DFT results

Task: estimate the ωB97X-D3(BJ) result for gaseous TiH(vinyl)3⁻ (doublet, rearranged, anion of: hydridotrivinyltitanium).
Answer: shortest Ti–H interatomic distance 1.809 Å and shortest Ti–C interatomic distance 2.143 Å